DFT results

crystal & space group & case & theory & remark & result \\
\hline
Au-Cu-Ag compound AuCu$_{2}$Ag & P4/mmm, no. 123 & - & PET-OMat-S (machine-learned potential) & - & Voigt–Reuss–Hill shear modulus 32.38 GPa; modulus of elasticity (Hill average) 89.37 GPa; elastic stiffness constant C$_{11}$ 166.0 GPa; elastic stiffness constant C$_{12}$ 92.27 GPa; elastic stiffness constant C$_{13}$ 116.7 GPa; elastic stiffness constant C$_{33}$ 134.6 GPa \\
Li$_{4}$SnSiS$_{6}$ & P1, no. 1 & +4.5% uniaxial strain parallel to [100] & PBEsol & - & calculated E$_{g}$^dir 2.283 eV \\
demicheleite-(Cl) (bismuth sulfochloride) & Pnma, no. 62 & - & r²SCAN+D3(BJ) & - & CBM effective mass 0.67 m₀ \\
lithium yttrium scandium selenide Li$_{2}$YScSe$_{4}$ & P2/m, no. 10 & - & PBEsol & without LO-TO splitting & top zone-centre optical mode 302 cm-1 \\
Li2CuSbS4 & Pc & -2% biaxial strain in the (001) plane & PBEsol & - & calculated band gap E$_{g}$ 0.96 eV \\
ScTi2Cr3 & P4/mmm & +3.6% biaxial strain in the (001) plane, other dimensions held & PBEsol & doubtful & magnetization M 0.00 μB per atom \\
InAl$_{2}$NAs$_{2}$ & P3m1, no. 156 & at the lattice parameters of InGa$_{2}$NAs$_{2}$ & r2SCAN & - & average nearest-neighbor distance 2.276 Å; Al-site bond distance averaged over the first neighbor shell 2.310 Å \\
Sn$_{3}$As$_{2}$Se$_{3}$Te$_{3}$ & C2/m, no. 12 & - & MACE-MPA-0 (machine-learned potential) & - & minimum optical phonon frequency ω$_{min}$ at the Γ point (imaginary modes negative) -110.7 cm-1 \\
Cs$_{2}$Rb$_{2}$NiPdSe$_{4}$ & Pmm2, no. 25 & - & PBEsol & without LO-TO splitting & top zone-centre optical mode 260 cm-1 \\
CuHg2GaTe4 & I-42m & - & r²SCANh & - & calculated band gap E$_{g}$ 0.51 eV \\
Rh-Pt-Ni compound Rh$_{5}$PtNi$_{4}$ & P3m1, no. 156 & -2.4% uniaxial strain parallel to [0001] & PBEsol & - & lattice constant a 2.664 Å; c lattice constant 20.44 Å; ρ$_{calc}$ 12.48 g/cm^3; average nearest-neighbor distance 2.495 Å; distance from platinum to the closest atom in its first coordination shell 2.664 Å; first-shell Pt bond distance (max.) 2.740 Å \\
Rb-Na-Bi compound Rb$_{2}$NaBi & P6$_{3}$/mmc, no. 194 & at the lattice parameters of K$_{2}$NaBi & LDA & - & Voigt–Reuss–Hill shear modulus 10.39 GPa; modulus of elasticity (Hill average) 26.80 GPa; elastic stiffness constant C$_{11}$ 36.19 GPa; elastic stiffness constant C$_{12}$ 13.74 GPa; elastic stiffness constant C$_{13}$ 11.68 GPa \\